Computed values

TiTaZn<sub>2</sub> [P4/mmm] by r²SCAN → ΔE<sub>f</sub> -0.2 eV/atom